monoclinic HfO2 (P21/c), Al on Hf's site next to a vacancy of O, on the O site with 3 Hf neighbours at a mean 2.08 Å, net spin 1 μB at charge +2 and 0 μB at charge +1, in a metastable form at charge +1; HSE06 (remark: the host also self-traps holes; such energies were too low in their lab check); vertical photoionization energy for hole emission from charge state +2: 2.23 eV
monoclinic ZrO2 (P2_1/c, no. 14), substitutional Ir on the Zr site (IrZr), net magnetization 0 μB (q = -1), 1 μB (q = -2); HISS (remark: a lower electronic state was found; one charge is never the lowest (negative U); such values missed their lab check); vertical photoionisation energy for electron release from charge state -2: 4.10 eV
ordered Hf0.5Zr0.5O2 (Pc, no. 7), H–W defect pair (H_i–W_Hf), net magnetization 1 μB (q = 0), 2 μB (q = -1), metastable geometry for q = -1; HISS (remark: such values missed their lab check); vertical photoionisation energy for electron release from charge state -1: 3.30 eV
rutile (TiO2), H interstitial (H_i), net magnetization 0 μB (q = +1), 1 μB (q = 0); HSE06 (remark: depends on the cell's size; such energies were too low in their lab check); vertical photoionisation energy for electron release from charge state 0: 1.24 eV
hexagonal La2O3 (P-3m1), C on La's site, net spin 1 μB at charge -2 and 2 μB at charge -3, in a metastable form at charge -3; HISS (remark: it has rearranged away from the named sites; one charge is never the lowest (negative U); the same atoms are lower as another defect; such values missed their lab check); vertical photoionisation energy for electron release from charge state -3: 1.40 eV
beta-Ga2O3 (C2/m, no. 12), substitutional P on the O site (PO), O site surrounded by 4 Ga atoms averaging 2.01 Å away, m_tot(q = +4) = 1 μB, m_tot(q = +3) = 0 μB; r2SCAN (remark: it has rearranged away from the named sites; one charge is never the lowest (negative U); the same atoms are lower as another defect; an unsure charge correction; the host also self-traps holes; such energies were too low in their lab check); vertical photoionization energy for hole emission from charge state +4: 2.52 eV
α-Al2O3, substitutional F on the O site (FO), net magnetization 1 μB (q = 0), 0 μB (q = -1); HSE06 (remark: one charge is never the lowest (negative U); it has rearranged away from the named sites; such energies were too low in their lab check); vertical photoionisation energy for electron release from charge state -1: 3.80 eV; E_em for hole capture at q = -1 (vertical, if radiative): 4.31 eV